Calculations on the (11-20) facet of Sc4Pd2NiZn intermetallic (#166) (film thickness 4.6 Å) with HSE06 yield a WF of 3.35 eV.

As measured, undoped Ga2S3 (Cc) has a band gap of 2.8 eV. Calculations on Bi replacing S (Bi_S) (site 2 of 3) in monoclinic digallium trisulfide (#9) (site fraction 1/18) with vdW-DF2 (remark: doubtful) yield a calculated max. energy gap near EF of 0.777 eV.

Calculations on the calcium silver antimonide CaAg4Sb (#216) with r2SCAN+SOC yield an average DOS within approximately ±0.4 eV of the Fermi level of 0.358 states/eV per atom.

With r2SCAN, we obtain for CaAuBi intermetallic (#166) an average DOS within approximately ±0.4 eV of the Fermi level of 0.164 states/eV per atom.